Computed values

When VIn2AlO6 in R3, rhombohedral is calculated with AM05 (remark: doubtful: it includes the strain energy of another functional's geometry), the E_f is -2.04 eV/atom.

When TiRuRhTl in F-43m is calculated with DFT (LDA), the E_f is -0.27 eV/atom.

When IrCo4Ni in P3m1, trigonal is calculated with MS-PBEl (remark: doubtful: it includes the strain energy of another functional's geometry), the E_f is 0.05 eV/atom.

We ran hybrid DFT (HSE06) on TiRh3B in Pm-3m, cubic (remark: doubtful: it includes the strain energy of another functional's geometry) and found that its E_f is -0.71 eV/atom.

We ran hybrid DFT (HSE06) on Ag6SbNbS8 in P-4m2 and found that its E_f is -0.33 eV/atom.

We ran DFT (PBEsol) on BaMoSbO6 in P-31c and found that its E_f is -2.15 eV/atom.

When InScBi in P4/nmm, tetragonal is calculated with DFT (PBEsol), the E_f is -0.36 eV/atom.

When BaTi2SnO6 in P4/mmm, tetragonal is calculated with hybrid DFT (HSE06) (remark: doubtful: it includes the strain energy of another functional's geometry), the E_f is -2.76 eV/atom.

We ran hybrid DFT (HSE06) on VMoSi3C5 in P3m1, trigonal (remark: doubtful: it includes the strain energy of another functional's geometry) and found that its E_f is 0.01 eV/atom.

When In2Ga5P6Sb in R3m is calculated with DFT (PBEsol), the E_f is -0.26 eV/atom.

We ran hybrid DFT (HSE06) on HfMnPd6 in P4/mmm (remark: doubtful: it includes the strain energy of another functional's geometry) and found that its E_f is -0.79 eV/atom.

When Mg3La4Sn in R-3m, rhombohedral is calculated with DFT (r2SCAN), the E_f is -0.33 eV/atom.

We ran DFT (r2SCAN) on PbGe2SSe2 in P3m1, trigonal (remark: doubtful: it includes the strain energy of another functional's geometry) and found that its E_f is -0.30 eV/atom.

When SrGe2P2 in R-3m is calculated with rev-vdW-DF2, the E_f is -0.47 eV/atom.

We ran PET-MAD-S 1.6 (machine-learned potential) on Ru3Si2B2 in Cmmm, orthorhombic and found that its E_f is -0.30 eV/atom.

We ran DFT (r2SCAN) on Au4SnSb in P4mm, tetragonal and found that its E_f is 0.00 eV/atom.